Computed values

compound  space group  functional  remark  hole effective mass (harmonic mean over directions) [m_e]
KLaSn₂O₆  #123  LDA  doubtful  1.855
ordered Cs₀.₅Rb₀.₅F  #123  PBE+D3(BJ)  doubtful  1.990